## low-density non-crystalline InGaZnO4 (mass density 5.24 g/cm³), In atom (neighbours O at 2.09, 2.10, 2.15, 2.18 and 2.22 Å; nearest metal Zn at 3.21 Å; 3.49 Å from the defect) at an O vacancy with one H 4.1 Å away (charge 0; as H on metal; the missing O was bonded to 2 In and 1 Zn; the metals nearest to the vacant site are In at 1.8 Å, In at 1.9 Å, Zn at 2.2 Å, Zn at 2.5 Å and In at 3.5 Å)
LAK on r2SCAN geometries results
remark: a learned potential made the glass; this form is never the stable one in HSE06
s-orbital spin population in the atom's PAW sphere: 0.002 electrons
p-orbital spin population in the atom's PAW sphere: 0.000 electrons
d-projected spin population within the atomic PAW sphere: 0.000 electrons

## bare monoclinic ZrO2(-111), C atom (bonded to 3 H and In, and to Zr of the surface) of intact adsorbed InMe3, coverage 0.75 per nm²
PBEsol ΔSCF on r2SCAN+rVV10 geometries results
remark: not checked against measurements
C 1s binding energy shift with respect to C bound to 3 H and one In in gaseous trimethylindium: -0.99 eV

## Zn(C2H5)2(ads) → Zn(C2H5)(ads) + C2H5(ads) on I-covered Mo(110), initial I coverage 5.3 atoms nm⁻², surface cell area 1.12 nm²
rev-vdW-DF2 results
remark: this method missed its lab check on clean surfaces' barriers
transition-state energy relative to the adsorbed reactant: 0.10 eV
apparent activation energy relative to the gas-phase reactant: -0.79 eV
difference in gas-referenced transition-state energy between the covered and clean surfaces (covered − clean): 0.86 eV

## reaction H2* + Br* → HBr* + H* on Al-terminated D023-ZrAl3(110)
harmonic transition-state theory on RPBE//rev-vdW-DF2 results
remark: the saddle has no imaginary mode on a rigid slab
log10 of the forward rate constant in s⁻¹ at 200 °C, per site at unit coverages: -6.4
log10 of the forward rate constant in s⁻¹ at 300 °C, per site at unit coverages: -3.6
log10 of the forward rate constant in s⁻¹ at 400 °C, per site at unit coverages: -1.7
common logarithm of the rate constant of the back reaction in s⁻¹ per site, at 300 °C and unit coverages: 11.0

## amorphous multicomponent oxide with In, Ga and Zn cations in a mole ratio of 2:3:1, In atom (bonded to 6 O; 2.80 Å from the defect) at interstitial H (charge -1; as a hydroxyl; nearest metals In at 2.6 Å, In at 2.7 Å, In at 2.7 Å, In at 2.8 Å and In at 2.9 Å)
r2SCAN results
remark: such values missed their lab check, which had only other elements; a learned potential made the glass; it may ionize in a larger cell; metals trap two of the electrons, and in HSE06 such forms are almost never as stable as charge +1; includes a lasting rearrangement of the glass
C_Q(¹¹⁵In): 137 MHz
quadrupole asymmetry parameter η: 0.78

## hexagonal SiC (#186), interstitial hydrogen at a double Shockley-type stacking fault on (0001), (6,2) in Zhdanov notation,, 4H polytype, Zhdanov notation read towards the Si face, charge state +1
PBEsol on rescaled r2SCAN geometries (VASP) results
remark: not checked against measurements; a relaxation didn't converge; the roomier sites of the hexagonal layers at the fault's edges weren't tried; uncertain by about 0.01 eV from the potential step across the fault
E_seg to the most favorable site near the polar fault's center, referenced to the side where the guest is lower in energy (negative = binding): 0.017 eV

## zinc-blende CdTe, substitutional Rh impurity at the Cd site (Rh_Cd), each chemical potential set to the energy per atom of the pure element
rev-vdW-DF2 with HSE06 band edges results
remark: not checked against measurements
formation energy ΔE_f with the Fermi level at the center of the bandgap: 2.15 eV
favoured charge state with the Fermi energy at the middle of the band gap: 0.00 e

## α-Al2O3 (#167), Ga-Cu pair (Ga_Al–Cu_i), charge +3, spin 1, about C1 symmetry, nucleus: Al with 6 O at 1.80 to 1.99 Å and 1 Cu at 2.28 Å, 2.28 Å from the atom with the most spin
HSE06 results
remark: the isotropic part lacks core polarization
isotropic ²⁷Al HFCC: -5.90 MHz
b(²⁷Al) = (A_∥ − A_iso)/2: 0.63 MHz

## amorphous AlN, reaction Al-N + H2S → Al-SH + H-N of one molecule with one Al-N bond, at one 1.9 Å bond picked as typical, with the attacked Al bonded to 4 N, and the leaving N to 4 Al at angles of 112°, 116° and 121° to the bond, before the molecule comes
r2SCAN+rVV10 results
remark: a learned potential made the glass
net Bader charge of the aluminum atom under attack: 2.41 e
net Bader charge on the departing N: -2.40 e

## aqueous cleavage of the Zr-O bond of ZrF3-OSi(OH)3 (a cluster model of a silicate of Zr) by water, extra explicit H2O: 3, medium: pure water, reaction: hydrolysis
LC-ωPBE-D3(BJ)/SMD//B3LYP-D4 results
remark: this method missed its lab check; the metal has fewer neighbors than in many solids, so may react far more easily than its film; the metal may hold too few waters; ωB97M-V's barriers on metals are below measured ones; forms with a further bridge, which can be much lower, were left out
activation free energy at 25 °C (largest rise from the reactants or any earlier minimum): 56.6 kJ/mol
base-10 logarithm of the per-bond Eyring rate (s⁻¹) in neat water at 25 °C: 2.9

## gaseous SnF2Cl2, name: dichlorodifluorotin
G0W0@ωB97X-D3(BJ)//ωB97X-D3(BJ) results
BE of occupied level 1 (levels counted from the highest, degeneracies grouped): 13.1 eV

## clean bixbyite Sc2O3(111), top Sc atom (originally bonded to 5 O) carrying 1 acac (the surface has 1 H on its O atoms), 1.67 nm² surface cell
r2SCAN+rVV10 results
remark: a state may be metastable
displacement of the Sc atom toward the vacuum: -0.06 Å
residual coordination number of the Sc atom to the surface: 4

## gas-phase dissociative ionization e⁻ + TiH(vinyl)3 → Ti(vinyl)3⁺ + H + 2 e⁻
B2GP-PLYP-D3(BJ)//ωB97X-D3(BJ) results
remark: not checked against measurements
0 K thermochemical threshold energy: 8.55 eV

## hydrogen interstitial defect in amorphous In-Ga-Zn oxide of metal composition In:Ga:Zn = 2:2:1, 168-atom supercell, sample 2, E_F at the CBM, referenced to ½H2
HSE06 (relaxed in HSE06) results
remark: a learned potential made the glass; not checked against measurements; includes a lasting rearrangement of the glass
most-stable-site formation energy (charge -1, OH plus two adjacent trapped electrons): -0.16 eV

## initially bare monoclinic HfO2(-111), then modified (O replaced by 2 Cl: 3.1 per nm²), recoil ejection of Hf from the surface, kick along the outward normal to the Hf atom, which has 4 Hf-O and 2 Hf-Cl bonds to the surface and lies 2.33 Å below the highest atom, 1.31 nm² cell at 0 K, one trajectory after a recoil of 21.91 eV
r2SCAN molecular dynamics results
remark: may be off, as the trajectory didn't conserve energy well
ΔE_pot at 123.71 fs: 12.69 eV
ΔE_pot at 193.58 fs: 14.41 eV
ΔE_pot at 243.68 fs: 13.60 eV
ΔE_pot at 284.27 fs: 14.57 eV
ΔE_pot at 380.06 fs: 13.76 eV

## diamond cubic Si (Fd-3m), C on Si's site next to Te on Si's site, net spin 1 μB at charge +1 and 0 μB at charge 0
HSE06 results
generalised configuration coordinate offset ΔQ between the +1 and 0 charge states: 0.90 amu^½ Å
largest shift in atomic position between the relaxed +1 and 0 charge states: 0.08 Å

## SiHCl2 adsorbed on Si-terminated tetragonal WSi2(112) precovered with 14.5 Si per nm², 1.24 nm² cell
RPBE//rev-vdW-DF2 results
remark: the same calculation in rev-vdW-DF2 missed its lab check on clean surfaces; an adsorbed state may be short-lived; the search may have missed a lower arrangement of the layer
formation energy relative to HCl(g), SiH4(g) and H2(g): -1.84 eV
adsorption energy relative to that on the clean surface (positive = destabilized): 0.11 eV

## bilayer of MoSiGeN4 (N-Si-N-Mo-N-Ge-N from the bottom) on WSi2N4 midway between AbBcBbA BcCaCcB and AbBcBbA CaAbAaC stacking, stacking sequence read from the bottom up, capital letters denote anions, lattice-matched by strain
r2SCAN+rVV10 results
remark: not checked against measurements
stacking energy relative to AbBcBbA BcCaCcB: 13.46 meV per unit cell
interlayer distance between facing atomic planes: 3.072 Å
dipole potential step (upper vacuum relative to lower vacuum): -579.7 mV

## reactant complex of the gas-phase reaction MoO2(acac)2 + C6H5OH → MoO2(OC6H5)(acac) + Hacac, singlet; second reactant: a molecular model of a phenolic hydroxyl; surface modeled: an oxidised carbon mask, or a resist; Hacac: acetylacetone (enol), acac: acetylacetonate
ωB97X-D3(BJ) results
r(Mo–O) of the scissile bond: 1.98 Å
Mayer bond order (MBO) of the Mo–O bond cleaved during the reaction: 1.05
r(H–O) of the scissile bond: 0.98 Å
Mayer bond order (MBO) of the H–O bond cleaved during the reaction: 0.93
r(Mo–O) for the bond made in the reaction: 3.82 Å
Mayer bond order of the Mo–O bond formed in the reaction: 0.00

## amorphous multicomponent oxide with In, Ga and Zn cations in a mole ratio of 1:4:1, O atom (bonded to 1 In, 1 Ga and 1 Zn; 3.35 Å from the defect) at interstitial H (charge -1; as a hydroxyl; nearest metals Ga at 2.4 Å, Ga at 2.4 Å, Ga at 2.5 Å, In at 2.6 Å and Ga at 2.8 Å)
HSE06 on r2SCAN geometries results
remark: such values missed their lab check; a learned potential made the glass; metals trap two of the electrons, and in HSE06 such forms are almost never as stable as charge +1; includes a lasting rearrangement of the glass
¹⁷O quadrupole coupling C_Q (eQV_zz/h): 3.42 MHz

## transition state of OH⁻-mediated Cd-S bond scission in Cd(OH)(H2O)2-SH (a CdS cluster model) in aqueous solution, 3 further explicit waters, etchant at 1 mol/L, hydrolysis; at this point: Cd-O forms and Cd-S breaks
B3LYP-D4/C-PCM results
Cd–S(leaving group) distance: 3.446 Å
magnitude of the imaginary frequency ν‡: 74 cm^-1
d(Cd–O) of the forming bond: 2.380 Å
bond angle between the attacking and departing groups: 62 deg

## Ge(100)-(2×1), with one OH and one H on each dimer, and every OH on the same side of the row, Zn atom (in C2H5Zn; bonded to C, and to 2 O of the surface) of reacted ZnEt2 (split into C2H6OZn (with OH from the slab, on O) and C2H5 (on Ge)), coverage 0.78 per nm²
PBEsol ΔSCF on r2SCAN+rVV10 geometries results
remark: its lab check passed, but had no case like this; its calibration, in a metal, may not carry over; other products may be lower
BE(Zn 2p3/2) relative to E_vac of the surface prior to adsorption (single-line experimental calibration): 1026.39 eV

## adsorbate-free Cu(111), one impact of a neutral 50 eV Ar atom, incident axis tilted 75° from the surface normal, two top-layer Cu atoms 1.76 and 1.16 Å off axis, slab T = 0 K, depth from the top host atom (+ below, − above)
r2SCAN molecular dynamics results
remark: one trajectory, not a mean
projectile kinetic energy E_k at time 145.6 fs: 48.21 eV

## free film of α-PbO2-type (Pbcn) TiO2, in H2O at Δμ = -1.5 eV (reference: free H2O molecule at 0 K), bulk-plus-surface energy model only
PBEsol on r2SCAN+rVV10 geometries results
remark: the same calculation in r2SCAN+rVV10 missed its lab check; probably wrong, as the bulk phases come out in the wrong order
thickness above which it is more stable than the rutile (P42/mnm) phase (at that phase's density): 8.0 nm

## the reaction SiH3N(CH3)2* → N(CH3)2* + SiH3* on Ru/Si-terminated CsCl-type RuSi(110) precovered with 14.4 Si per nm², 0.97 nm² cell
r2SCAN+rVV10//rev-vdW-DF2 results
remark: the same calculation in rev-vdW-DF2 missed its lab check on clean surfaces' barriers; the surface itself rearranges
E_a of the reverse step, with the products adsorbed apart as the reference: 0.76 eV

## orthorhombic Mo2C (#60), Ta dissolved, rich limits from the elemental reference phases or the onset of spontaneous vacancy formation, neglecting secondary compound phases
optB86b-vdW on r2SCAN geometries results
remark: not checked against measurements
equilibrium activation energy for diffusion by the interstitial mechanism, relative to its most stable site (Mo-rich limit): 7.43 eV
equilibrium activation energy for diffusion by the interstitial mechanism, relative to its most stable site (C-rich limit): 7.71 eV

## S on Se's site beside a vacancy of Se across the layer in free-standing monolayer 2H-WSe2
r2SCAN+rVV10 results
preferred charge state when the Fermi level lies at the middle of the band gap: 0.00 e

## cubic W (#223), Os dissolved
PBEsol on r2SCAN geometries results
remark: the same calculation in r2SCAN missed its lab check on differences between solutes
activation energy for vacancy-mediated diffusion at equilibrium, referenced to the most stable site: 7.03 eV

## substitutional silicon on an tantalum site in a-Ta40W35Si25, unweighted average over sites
RPBE on r2SCAN geometries results
remark: not checked against measurements; a learned potential made the glass; only 2 sites gave a value
E_f of the substitutional defect relative to bulk Si and bulk Ta: 0.80 eV

## the product complex of the gas-phase ligand exchange TiHCpCl2 + SiH4 → TiH2CpCl + SiH3Cl, singlet
r2SCAN-D4//ωB97X-D3(BJ) results
remark: not checked against measurements
298 K enthalpy referenced to the isolated reactants: 43.7 kJ/mol

## Cl_O defect in a-Ga-Zn-O (Ga/Zn = 5/1), avg. over sites
HISS + transition-state theory with r2SCAN prefactors results
remark: a learned potential made the glass; not checked against measurements; a lower hop is often missed; one hop doesn't show how mobile it is
log10 of the lowest-barrier hop rate per second, charge +1, Cl moving to another site, at 100 °C: -9.5
log10 of the lowest-barrier hop rate per second, charge +1, Cl moving to another site, at 250 °C: -3.0
log10 of the lowest-barrier hop rate per second, charge +1, Cl moving to another site, at 400 °C: 0.5

## shorted capacitor of tetragonal (P42/nmc) ZrO2 (100) between O-ended RuO2(100) electrodes, 8 cation planes thick, clamped to the polar phase's lattice, pseudocubic indices, fourfold axis in the plane along the polar phase's long axis, rutile RuO2 strained to fit the film, single domain
TASK on r2SCAN+rVV10 geometries results
remark: not checked against measurements; an electrode reconstructed; an interface reacted; sensitive to spin
electric field across the film thickness (magnitude): 0.0 MV/cm